At the LDA level, CdIn$_{2}$GeSb$_{4}$ (I$\bar{4}$2m) shows a bulk modulus of 48 GPa.
At the PET-MAD-S 1.6 (machine-learned potential) level, Mg4TeS3 (P-43m) shows a bulk modulus of 51 GPa.
At the PBEsol level, Mn$_{3}$Ni$_{2}$ (P4/mmm) (remark: doubtful) shows a bulk modulus of 172 GPa.
At the PBEsol level, HfPdZn2 (F-43m) shows a bulk modulus of 143 GPa.
According to PET-OMat-S (machine-learned potential), Ag$_{2}$PbSe$_{2}$Te (Cmc2$_{1}$) has a bulk modulus of 38 GPa.
At the HISS level, Pb$_{2}$Cd$_{2}$S$_{3}$Te (Pm) shows a bulk modulus of 36 GPa.
At the MACE-MPA-0 (machine-learned potential) level, CdHg$_{2}$ZnTe$_{4}$ (Pmm2) shows a bulk modulus of 36 GPa.
According to r2SCAN, Cu2CrAlO4 (C2/m) has a bulk modulus of 180 GPa.
At the SevenNet-0 (machine-learned potential) level, Sc$_{3}$SeS (P2/m) shows a bulk modulus of 52 GPa.
According to r2SCAN, BiInF$_{6}$ (R$\bar{3}$) has a bulk modulus of 11 GPa.
At the PBEsol level, In$_{4}$AlSb$_{5}$ (I$\bar{4}$m2) shows a bulk modulus of 45 GPa.
According to HSE06, Sc$_{3}$Ir$_{2}$Zn (P4/mmm) has a bulk modulus of 130 GPa.